r²SCAN+U predicts that Cd2Mn(PO4)2 [P-1] has a shortest P–O bond length of 1.54 Å, a shortest Mn–O bond length of 2.11 Å and a shortest Cd–O bond length of 2.21 Å.